DFT-r2SCAN predicts that Au6Sn2Bi3Sb (space group Amm2) (+1.6% uniaxial deformation along [001], cell otherwise fixed) has an average DOS within approximately ±0.4 eV of the Fermi level of 0.404 states/eV per atom, an elastic strain energy of 2.146 meV atom⁻¹ and a σ (uniaxial, tension positive) of 1.758 GPa.
DFT-r2SCAN predicts that YPt3Ge (space group P4mm) has a formation energy per atom of -0.99 eV per atom.